Computed values

Within SevenNet-l3i5 (machine-learned potential), tetragonal Ge1 Si3 Sn2 in I-4m2 is found to have an atomic volume of 25.8 Å^3/atom. Within PET-MAD-S 1.6 (machine-learned potential), Sn2PbSi in P-4m2 is found to have a C44 of 25.56 GPa, a Poisson's ratio (Hill) of 0.308, a longitudinal acoustic velocity (polycrystalline average) of 3.428 km s⁻¹, a polycrystalline shear wave velocity of 1.807 km s⁻¹ and a θD^el of 188.4 K. monoclinic Pt1 Se2 Te2 V1 in Pm was studied in PBE+D3(BJ) (remark: doubtful), where its electronic DOS in a window of about ±0.2 eV centered on the Fermi energy equals 0.342 states/eV per atom and its electron spin polarization in an energy window around EF equals 49.38 %. trigonal Mo4 N6 W1 Zr1 in P3m1 was studied in PET-MAD-S 1.6 (machine-learned potential), where its ΔEf equals -0.62 eV/atom. hexagonal Co1 Fe1 in P-6m2 (biaxially strained by -1.5% in the (0001) plane, cell otherwise fixed) was studied in WC, where its electronic DOS in a window of about ±0.2 eV centered on the Fermi energy equals 1.724 states/eV per atom, its average Fermi velocity equals 2.179 10⁵ m/s, its electron spin polarization in an energy window around EF equals -22.00 % and its maximum spin magnetic moment on a single atom equals 2.020 μ_B. Experimentally, unstrained Co1 Fe1 (Pm-3m) has an ordered moment of 2.8 μB (for Fe, ordered alloy, approximate, neutron diffraction and magnetization). Within DFT (LDA), tetragonal Cd1 O2 Sn1 in P4/nmm (same cell size and shape as MgSnO2) is found to have a harmonic mean of the directional hole effective masses of 0.438 m_e. Within DFT-PBE, tetragonal Cu1 Pt1 Ti2 in P4mm is found to have an electronic DOS in a window of about ±0.2 eV centered on the Fermi energy of 0.675 states/eV per atom and an average Fermi velocity of 3.353 10⁵ m/s. tetragonal Cd1 Se2 Sn1 in P4mm (same cell size and shape as CdSnS2) was studied in r²SCAN+rVV10, where its electronic DOS in a window of about ±0.2 eV centered on the Fermi energy equals 0.192 states/eV per atom and its average Fermi velocity equals 3.806 10⁵ m/s.